With r²SCAN, we obtain for a neutral vacancy on the Ti sublattice in TiMnO₄ (titanium manganese oxide) [Cccm, orthorhombic] (36-atom cell) an average displacement of first-nearest-neighbor atoms away from the defect site of 0.098 angstrom and a greatest distance moved by any host atom of 0.250 angstrom.

With r²SCAN, we obtain for substitutional Ge on the O site (next to 2 Sn) in pyrochlore La₂Sn₂O₇ (1 in 28) a calculated largest spacing between adjacent energy levels near the Fermi level of 1.350 eV and a calculated ε(lowest unoccupied) − ε(highest occupied) of 0.878 eV. When undoped La2Sn2O7 (cubic, Fd-3m) is measured, the optical gap is 3.93 eV (hydrothermal powder, 13 nm crystallites, from absorption edge, UV-vis diffuse reflectance).

Calculations on a (0 1 0) slab of CsTlTeSe₂ [C2/m, monoclinic] (10.7 Å film) with vdW-DF3-opt2 yield an ionization potential of 4.1 eV.

Calculations on AgZnHgGaS₂Se₂ [Cm, monoclinic] with BEEF-vdW yield a ΔEf of -0.4 eV atom⁻¹.

With rVV10, we obtain for a neutral Mo interstitial in Mo6MnTe6 [C2/m] (26-atom cell) (remark: not the ground state; doubtful) an electronic DOS in a window of about ±0.4 eV centered on the Fermi energy of 0.490 states/eV per atom, a near-EF spin polarization of -4.38 %, a net spin magnetisation per cell of 6.154 Bohr magnetons and a highest spin magnetic moment among all atomic sites of 3.517 Bohr magnetons.

Calculations on intermetallic La₂Ag₄ZnAl₃ [C222, orthorhombic] with optPBE-vdW yield an electronic DOS in a window of about ±0.4 eV centered on the Fermi energy of 0.689 states/eV per atom.

Calculations on an isolated sheet of Sb₂SeTe₂ [P1̄, triclinic] (2 layers) with PET-OMAD-S+D3(BJ) (machine-learned potential) (remark: doubtful) yield a cleavage energy of 0.8 J/m2.

With LDA, we obtain for a neutral vacancy on the Ni sublattice (14-fold site) in intermetallic Ru₂CoNi₂Al₅ [P4mm, tetragonal] (40-atom cell) an electronic DOS in a window of about ±0.4 eV centered on the Fermi energy of 0.463 states/eV per atom.

Calculations on substitutional As on the P site in BaMg₂P₂O₈ [R3̄, rhombohedral] (12.5% As) with evGW0@r²SCAN yield a calculated largest spacing between adjacent energy levels near the Fermi level of 8.593 eV and a calculated ε(lowest unoccupied) − ε(highest occupied) of 8.593 eV.

Calculations on intermetallic NbV₃Ir₄ [I4/mmm, tetragonal] with r²SCAN (remark: doubtful: the cell and its end members may not have kept one structure) yield an energy relative to the composition-weighted average of NbIr and VIr in their P4/mmm forms of 27.11 meV per atom.

Calculations on the (001) surface of CoNi2 [Immm] (14.7 Å film) with LDA yield an electronic DOS in a window of about ±0.2 eV centered on the Fermi energy of 1.111 states/eV per atom, a near-EF spin polarization of -68.98 % and a highest spin magnetic moment among all atomic sites of 1.650 Bohr magnetons.

With r²SCAN+SOC, we obtain for intermetallic Ta₂NbNi₃Al₆ [Cm, monoclinic] an electronic DOS in a window of about ±0.4 eV centered on the Fermi energy of 0.596 states/eV per atom.

With HSE06, we obtain for Y₇Au₂Te₂ (yttrium gold telluride) [Imm2, orthorhombic] an electronic DOS in a window of about ±0.4 eV centered on the Fermi energy of 0.670 states/eV per atom.

With LDA, we obtain for a neutral Al vacancy (next to 5 Ag and 7 Al) in Ag3Al5 [P2/m] (32-atom cell) an electronic DOS in a window of about ±0.4 eV centered on the Fermi energy of 0.332 states/eV per atom.

With r²SCAN, we obtain for K2AgNiBr6 [R-3] an electronic DOS in a window of about ±0.2 eV centered on the Fermi energy of 0.169 states/eV per atom, a near-EF spin polarization of 98.83 % and a highest spin magnetic moment among all atomic sites of 1.235 Bohr magnetons.

Calculations on intermetallic Rh₂Pd [P3̄m1, trigonal] with LDA yield an electronic DOS in a window of about ±0.4 eV centered on the Fermi energy of 1.605 states/eV per atom.